Computed values

HSE06 gives YAgO3 (Pbcm) a calculated minimum vertical gap between the valence and conduction bands of 2.99 eV and a calculated band gap including spin-orbit coupling of 2.99 eV.